{"compound": "AlN", "system": "aluminum-site hafnium adjacent to a nitrogen vacancy, charge -1, spin 1/2, about C1 symmetry, nucleus: Al with 3 N at 1.92 to 1.95 Å, 2.76 Å from the atom with the most spin", "method": "PBEsol on HSE06 geometries", "remark": "the isotropic part lacks core polarization", "isotropic hyperfine parameter a for ²⁷Al [MHz]": -28.1, "²⁷Al anisotropic hyperfine constant b (A∥ = a + 2b) [MHz]": 2.44}
{"compound": "corundum (Al₂O₃)", "system": "aluminum-site calcium adjacent to aluminum-site hafnium, charge -1, spin 1/2, about C3 symmetry, nucleus: Al with 6 O at 1.81 to 2.01 Å, 2.9 Å from the atom with the most spin, mean of 3 alike", "method": "HSE06", "remark": "the isotropic part lacks core polarization", "isotropic hyperfine parameter a for ²⁷Al [MHz]": 9.71, "²⁷Al anisotropic hyperfine constant b (A∥ = a + 2b) [MHz]": 0.48}